Calculated properties

Formula  Symmetry  Case  Theory  Remark  Result
HfAgGe2  #129  silicon substitutional on germanium (SiGe) (next to 4 Ge and 4 Hf), 1 in 16  HSE  doubtful: it includes the strain energy of another functional's geometry  substitution energy 0.03 eV
Sn2GeSi5  #156  gallium substitutional on germanium (GaGe) (site 2 of 2), 1 in 6  DFT-LDA  doubtful: it includes the strain energy of another functional's geometry  substitution energy 0.15 eV
Mg2CdZn2S5 (100)  #119  7.8 Å film  AM05  -  IP 5.88 eV
Ca6GaAl (100)  #139  7.9 Å film  vdW-DF-cx  doubtful: it includes the strain energy of another functional's geometry  surface energy per unit area 0.79 J m-2
Ni5Ge2  Cccm  neutral Ni-on-Ge antisite, 28-atom cell, Ni-rich  MS2  doubtful: it includes the strain energy of another functional's geometry  formation energy E_f 0.85 eV
ScHf2Zr4Ti  #123  neutral interstitial titanium (Ti(i)), 32-atom cell, from the pure elements  r²SCAN+SOC  doubtful: it includes the strain energy of another functional's geometry  formation energy E_f 2.09 eV
Zn3Sn5O8  #99  -  r²SCAN+rVV10  -  harmonic average of the effective mass of holes over crystal directions 1.549 m_0
Pd6Sn2Si (10-10)  #189  6.0 Å film  GGA-PBEsol  -  surface energy per unit area 1.40 J m-2
K2PtAs2  #15  neutral interstitial arsenic (As(i)), 30-atom cell  r²SCAN  -  calculated maximum bandgap in the neighbourhood of the Fermi energy 0.247 eV; calculated HOMO-LUMO gap 0.104 eV
CsVMo2O8  P-3m1  (10-10) surface, 4.9 Å film  v2-sregTM  -  magnetization M 0.17 μB/atom
V3Pd4  Cmmm  Pt substituting for Pd (15-fold site), 1 in 16  GGA-PBEsol  -  substitution energy -0.39 eV
CeTiGe  P4/nmm  -  rMS-RPBEl  -  magnetization M 0.64 μB/atom
Tl2PtCl6  #225  iron substitutional on platinum (FePt), 1 in 4  SOGGA  -  total magnetic moment per cell 1.999 μ_B; maximum spin magnetic moment on a single atom 1.682 μ_B
Hf3Zr13W2P18  C2  far pair  HSE  doubtful: it includes the strain energy of another functional's geometry  defect pairing energy (negative when pairing is favourable) 0.222 eV
Cd2HgSSe2 (11-20)  #156  4.3 Å film  TASK  -  CBM depth below vacuum 3.21 eV
Mg3VO4  #221  neutral vanadium vacancy (Vac(V)), 32-atom cell, from the pure elements  GGA-PBEsol  -  formation energy E_f -1.19 eV